According to r²SCAN, Mg2TaO3F3 (space group Cm) has a magnetic moment of 0.0 μB per atom. At the r²SCAN level, BeAl2S4 (space group Pc, monoclinic) shows a volume of 19 Å³ per atom. According to r2SCAN+rVV10, RbMgSb (space group P4/nmm, tetragonal) has a magnetic moment of 0.0 μB per atom. At the GGA-PBE level, Gd2PtAl6Si4 (space group R-3m, rhombohedral) shows a magnetic moment of 0.0 μB per atom. According to r2SCAN+rVV10, vacancy-ordered double perovskite Cs2RuBr6 has a formation energy of -1.2 eV per atom. According to r2SCAN+rVV10, KH2PO4 (space group Cc, monoclinic) has a magnetic moment of 0.0 μB per atom. According to r²SCAN, WFe2 (space group P6_3/mmc, hexagonal) has a volume of 13 Å³ per atom. According to r2SCAN+U, MnTi2O4 (space group Cmcm, orthorhombic) has a theoretical least direct gap of 1.00 eV. According to GGA-PBE, YIrSi (space group P213) has a density of 8.45 g/cm³, an energy above competing phases of 85 meV/atom, a cohesive energy of 6.34 eV/atom and a states at Fermi level of 0.26 per eV per atom. At the r2SCAN+rVV10 level, Cs2SnBr2Cl4 (space group I4/mmm) shows a theoretical band gap of 2.4 eV. According to GGA-PBE, BaZn(CO3)2 (space group R-3c, rhombohedral) has a magnetic moment of 0.0 μB per atom. At the r2SCAN+rVV10 level, Cs2AsBrCl4 (space group I4mm, tetragonal) shows a formation energy of -1.6 eV per atom.